DFT (r2SCAN) predicts that PdGe$_{2}$Te$_{4}$ (0001) in R$\bar{3}$m has a surface energy per unit area of 0.05 J/m2.

DFT (r2SCAN) gives CsTaNbS$_{4}$ (010) in Pm a surface energy per unit area of 0.32 J/m2.

r²SCAN+rVV10 predicts that the (114) surface of YbGa5 in I4/mmm has a surface energy per unit area of 0.85 J/m2.

r²SCAN+rVV10 predicts that BaAuSb (0001) in P6$_{3}$/mmc has a surface energy per unit area of 0.93 J/m2.

DFT (r2SCAN) gives MgAu$_{8}$ (001) in C2/m a surface energy per unit area of 0.80 J/m2.

DFT (r2SCAN) predicts that the (001) surface of Pt6P in P4/mmm (another cut) has a surface energy per unit area of 1.48 J/m2.

r²SCAN+rVV10 predicts that the (211) surface of NaZnAs in F-43m has a surface energy per unit area of 0.54 J/m2.

r²SCAN+rVV10 gives CuAsO$_{4}$ (11$\bar{1}$) in C2/c a surface energy per unit area of 0.64 J/m2.

r²SCAN+rVV10 predicts that SrCuSb (10$\bar{1}$2) in P6$_{3}$/mmc has a surface energy per unit area of 0.89 J/m2.

DFT (r2SCAN) gives the (101) surface of NdPaN2Se in P2/m a surface energy per unit area of 0.88 J/m2.

DFT (r2SCAN) gives TaON (101) in Pnma a surface energy per unit area of 1.01 J/m2.

r²SCAN+rVV10 gives AgTi$_{2}$NbS$_{6}$ (2$\bar{1}$$\bar{1}$6) in R$\bar{3}$ a surface energy per unit area of 0.48 J/m2.

DFT (r2SCAN) predicts that K$_{2}$SnO$_{3}$ (010) in Pnma has a surface energy per unit area of 0.47 J/m2.

DFT (r2SCAN) predicts that RbIr$_{2}$Si$_{2}$ (001) in I4/mmm has a surface energy per unit area of 0.39 J/m2.

DFT (r2SCAN) predicts that the (100) surface of PrFe4P12 in Im-3 (no spin) has a surface energy per unit area of 1.41 J/m2.

optB86b-vdW gives BiSbBr$_{4}$Cl$_{2}$ (11$\bar{1}$) in C2 a surface energy per unit area of 0.22 J/m2.